Within BEEF-vdW, aluminum-site titanium (Ti(Al)) (site 3 of 7) in trigonal ordered Ga0.125Al0.875Sb (P3m1) (1 in every 21 substituted) is found to have a net spin moment of the cell of 0.986 μB and a largest spin moment on one atom of 0.858 μB.
Within HSE06, the (10-11) rhombohedral NiAl6 surface (R-3) (13.8 Å slab) (remark: doubtful: it includes the strain energy of another functional's geometry) is found to have a surface energy of 1.0 J/m².
Within HSE12s, the (110) tetragonal PtPd5Ag4 surface (P4/mmm) (5.9 Å slab) is found to have a density of states within about 0.2 eV of the Fermi level of 0.462 states/eV per atom.
Within rMS-RPBEl, an atomically thin sheet of ordered AuBr0.5I0.5 (remark: doubtful) is found to have an electron affinity of 2.7 eV.